When orthorhombic ThOF₂ (thorium oxide difluoride) (No. 59) is calculated with LDA, the theoretical band gap is 4.49 eV.

We ran PBEsol on full-Heusler TaFe₂Al (No. 225) (ε_biax = +2.4% in the (110) plane, all other strains zero) and found that its energy relative to the unstrained cell is 23.86 meV/atom and its mean in-plane stress, positive in tension is 12.23 GPa.

We ran PBEsol on tetragonal Ga₄SnAs₂Se (No. 121) (remark: without LO-TO splitting) and found that its highest zone-center phonon is 252 cm⁻¹.

When triclinic ordered CuIn₀.₅Ga₀.₅Se₀.₅Te₁.₅ (No. 1) (at 6 GPa) is calculated with PBEsol, the theoretical smallest direct gap is 0.400 eV.

We ran PBEsol on cubic MgHfRuCu (No. 216) and found that its phonon-limited resistivity at 300 K is 17.3 μΩ cm.

When ZnSeO4 (I41/a) is calculated with SCAN, the theoretical smallest direct gap is 3.043 eV.

We ran rVV10 on trigonal ordered In₀.₅Ga₀.₅S₀.₂₅Te₀.₇₅ (No. 156) and found that its shear modulus (Hill average) is 13.55 GPa, its Young's modulus (Hill average) is 34.80 GPa, its elastic constant C11 is 60.52 GPa, its elastic constant C12 is 19.01 GPa, its elastic constant C13 is 13.27 GPa and its elastic constant C33 is 37.53 GPa.

We ran PBEsol+D3(BJ) on rhombohedral SrAl₂P₂ (No. 166) and found that its formation energy is -0.73 eV per atom.

We ran r2SCAN+D3(BJ)-ATM on monoclinic ordered NbZr₀.₅Ti₀.₅S₂Se₂ (No. 12) and found that its volume is 21.7 Å³ per atom.

We ran PET-OMat-S (machine-learned potential) on monoclinic Ca₅NbO₆ (No. 12) and found that its volume is 13.6 Å³ per atom.

When Li3AuSe2 (R-3c) is calculated with r²SCAN, the hole mass (harmonic mean over directions) is 0.652 m_e.

We ran rev-vdW-DF2 on rhombohedral As₂SSe₂ (No. 166) (ε_biax = -2.25% in the (0001) plane, all other strains zero) and found that its mean distance to the nearest neighbour is 2.622 Å, its shortest distance from Se to its first shell of neighbours is 2.605 Å and its longest distance from Se to its first shell of neighbours is 2.605 Å.